Calculated properties

- CaBeF4 (I41/a): PBEsol total (electronic + ionic) dielectric constant 7.6
- triclinic ordered ZrTa2.5Nb0.5O6 (P1): r2SCAN total (electronic + ionic) dielectric constant 13.5